Computed values

* rhombohedral NaPF₆ (sodium hexafluorophosphate) in R3̄: LDA formation energy -3.12 eV/atom
* trigonal Lu₃C₂I in P3̄m1: PET-OMAD-S (machine-learned potential) volume 18.3 Å³/atom
* trigonal Zn₄GeSiO₈ in P3m1: PBE volume 11.4 Å³/atom
* trigonal BaSi2 in P-3m1, -4.5% biaxial strain in the (0001) plane, other dimensions held: PBEsol theoretical band gap 0.00 eV; vs lab value: unstrained BaSi2 (phase not stated): band gap 1.3 eV (indirect, approximate)